## ferroelectric orthorhombic hafnium oxide, O-Ti pair (O_{i}–Ti_{Hf}), charge -1, spin 1/2, about C1 symmetry, nucleus: Hf with 8 O at 2.05 to 2.39 Å, 4.37 Å from the atom with the most spin
r2SCAN on HSE06 geometries results
remark: this charge is never the stable one; the electron may be partly the host's own; the isotropic part lacks core polarization
isotropic component of the ¹⁷⁷Hf hyperfine tensor: -0.06 MHz
¹⁷⁷Hf dipolar HFC A_dip (A∥ = A_iso + 2A_dip): 2.44 MHz

## additional nickel atom in the amorphous Ni55W45 matrix, inserted into the largest voids, then relaxed, average over sites
DFT (r2SCAN) results
remark: this method missed its lab check; a learned potential made the glass; a lower path may be missing; single hops understate the barrier to diffusion
Em of the easiest single hop: 1.65 eV

## a 6-atom W cluster on bare monoclinic WO3(001), lowest form found, unreacted with the surface
rev-vdW-DF2 results
remark: the same calculation in r2SCAN+rVV10 missed its lab check; may include a change of the surface itself; an atom lies within the surface; includes the cost of raising sunken adatoms to the surface; rests on an intact structure that is metastable against reacting with the surface
energy gain per atom on clustering of isolated adatoms (positive if clustering is favorable): -0.17 eV
energy cost of splitting off one atom as an isolated adatom: -0.17 eV

## monoclinic HfO2, space group P21/c, doped with calcium (6.25% of cation sites) and containing 3.12% compensating oxygen vacancies, Hf30Ca2O62 SQS supercell, one configuration, matched to the polar phase's (001) plane at +2% biaxial strain, own lowest-energy orientation
HSE06 on r2SCAN+rVV10 geometries results
remark: not checked against measurements
theoretical bandgap energy (counting any defect levels): 5.1 eV